Calculated properties

Formula; Case; Theory; Remark; Result
EtSH adsorbed on bare Cu2O(111); coverage 0.81 per nm², intact; RPBE-D3//r²SCAN+rVV10; "not checked against measurements; distant slab atoms move, so it may depend on the cell's size; the surface is metastable, as it has a lower form"; binding energy to the surface (negative if bound) -1.65 eV
CoCp2 adsorbed on bare Si(100), with buckled dimers (p(2×2)); coverage 0.85 per nm², intact; RPBE-D3//r²SCAN+rVV10; "the same calculation in r2SCAN+rVV10 missed its lab check; partly dissociated, with a bond stretched by over 18%"; binding energy to the surface (negative if bound) -2.11 eV
HCl adsorbed on the Si-terminated (10-11) surface of hexagonal MoSi2; -; RPBE//rev-vdW-DF2; "the same calculation in rev-vdW-DF2 missed its lab check; some starts fell apart, so it may be short-lived"; ΔE_ads (negative for stable adsorption) 0.02 eV
MoCl5 adsorbed on bare Cu(111); coverage 1.14 per nm², intact; r²SCAN+rVV10; this method missed its lab check; binding energy to the surface (negative if bound) -3.84 eV
CF2(ads) on dehydrated amorphous SiO2, 1.4 free OH per 100 Å², strained Si exposed; coverage 0.69 per nm², intact; RPBE-D3//r²SCAN+rVV10; "the same calculation in r2SCAN+rVV10 missed its lab check; one small patch, and a learned potential made the glass; the surface is metastable, as it has a lower form; at best metastable, as a reacted form is lower in r2SCAN+rVV10"; binding energy to the surface (negative if bound) -0.30 eV
adsorbed CH2CO on Ru(10-15); -; optB88-vdW//rev-vdW-DF2; the same calculation in rev-vdW-DF2 missed its lab check; "ΔE_ads (negative for stable adsorption) -2.29 eV; formation energy referenced to gas-phase CH4, H2O and H2 1.49 eV"
HF on a clean germanium (100) surface, p(2×2) reconstruction with asymmetric (buckled) dimers; coverage 0.78 per nm², intact; HSE06-D3//r²SCAN+rVV10; the same calculation in r2SCAN+rVV10 missed its lab check; binding energy to the surface (negative if bound) -0.28 eV
atomic F adsorbed on TiN(111), with a full layer of NH in the places of the next N; coverage 1.08 per nm²; vdW-DF2; "not checked against measurements; an idealized termination; a bond of the surface opens"; "binding energy to the surface (negative if bound) -4.91 eV; adsorption energy E_ads, with ½ E(F2) as the adsorbate reference -3.99 eV"
atomic I adsorbed on Al/Sc-terminated Al3Sc(111) precovered with 13.8 Al per nm²; 1.16 nm² cell; r²SCAN+rVV10//rev-vdW-DF2; the same calculation in rev-vdW-DF2 missed its lab check on clean surfaces; "ΔE_ads (negative for stable adsorption) -2.71 eV; E_ads − E_ads(clean surface), positive if weaker 0.38 eV"
SiMeCl3 adsorbed on bare CoSi2(111), ending in a Si-Co-Si trilayer; coverage 0.91 per nm², intact; rev-vdW-DF2; "not checked against measurements; at best metastable, as a reacted form is lower in r2SCAN+rVV10"; binding energy to the surface (negative if bound) -0.40 eV
AlH(CH3)2 adsorbed on Al-terminated θ-CuAl2(001) precovered with 15.7 Al per nm²; 1.46 nm² cell; RPBE//rev-vdW-DF2; the same calculation in rev-vdW-DF2 missed its lab check on clean surfaces; "ΔE_ads (negative for stable adsorption) -0.70 eV; E_ads − E_ads(clean surface), positive if weaker 0.27 eV"
GeH4 on an initially clean (100) surface of Si0.5Ge0.5 with tilted (buckled) dimers in a p(2×2) arrangement; coverage 0.82 per nm², intact; RPBE-D3//r²SCAN+rVV10; "the same calculation in r2SCAN+rVV10 missed its lab check; one random arrangement of the alloy"; binding energy to the surface (negative if bound) -0.28 eV
AlHF2 adsorbed on the (110) facet of Al3Ti with Al as the terminating layer; -; rev-vdW-DF2; this method missed its lab check; "ΔE_ads (negative for stable adsorption) -1.86 eV; energy of formation from Al(s), HF(g) and H2(g) -4.07 eV"
CH2CCHCCH on Al/Rh-terminated RhAl(110); -; rev-vdW-DF2; this method missed its lab check; "ΔE_ads (negative for stable adsorption) -3.31 eV; formation energy relative to CH4(g) and H2(g) 6.05 eV"
ZrCp(NMe2)3 adsorbed on Ir(111), with a quarter layer of O in fcc hollows (2×2); coverage 0.98 per nm², intact; vdW-DF2; not checked against measurements; binding energy to the surface (negative if bound) -1.30 eV
InMe3 adsorbed on amorphous Si3N4 with 4.3 NH2 and 4.3 NH per nm²; coverage 0.86 per nm², intact; rev-vdW-DF2//r²SCAN+rVV10; "not checked against measurements; one small patch, and a learned potential made the glass; the surface is metastable, as it has a lower form; at best metastable, as a reacted form is lower in r2SCAN+rVV10"; binding energy to the surface (negative if bound) -1.04 eV
RuO4 adsorbed on the (100) facet of RuAl with Al as the terminating layer; -; optB88-vdW//rev-vdW-DF2; "the same calculation in rev-vdW-DF2 missed its lab check; the surface itself rearranges"; "ΔE_ads (negative for stable adsorption) -8.34 eV; energy of formation from Ru(s), H2O(g) and H2(g) -2.25 eV"
thiophene adsorbed on bare C54-TiSi2(001); coverage 0.64 per nm², intact; optB88-vdW; "not checked against measurements; the thin slab distorts; the surface is metastable, as it has a lower form"; binding energy to the surface (negative if bound) -1.73 eV
C2H6 on a free-standing MoS2 monolayer; coverage 0.72 per nm², intact; ωB97M-V//r²SCAN+rVV10; not checked against measurements; binding energy to the surface (negative if bound) -0.24 eV
GeH4 adsorbed on bare bixbyite In2O3(111); coverage 0.56 per nm², intact; rev-vdW-DF2//r²SCAN+rVV10; "not checked against measurements; at best metastable, as a reacted form is lower in r2SCAN+rVV10"; binding energy to the surface (negative if bound) -0.33 eV
SiH2Cl2 on fluorinated rutile SnO2(110) (4.7 terminal F and 4.7 bridging F per nm²); coverage 0.78 per nm², intact; RPBE-D3//r²SCAN+rVV10; "not checked against measurements; depends on the slab's thickness; at best metastable, as a reacted form is lower in r2SCAN+rVV10"; binding energy to the surface (negative if bound) -0.28 eV
adsorbed CHCOH on Co(0001); -; rev-vdW-DF2; this method missed its lab check; "ΔE_ads (negative for stable adsorption) -3.32 eV; formation energy referenced to gas-phase CH4, H2O and H2 2.18 eV"
HF on fluorinated rutile GeO2(110) (5.6 terminal F and 5.6 bridging F per nm²); coverage 0.93 per nm², intact; ωB97M-V//r²SCAN+rVV10; "not checked against measurements; depends on the slab's thickness"; binding energy to the surface (negative if bound) -0.31 eV
pyridine adsorbed on bare monoclinic WO3(001); coverage 0.92 per nm², intact; ωB97M-V//r²SCAN+rVV10; -; binding energy to the surface (negative if bound) -1.56 eV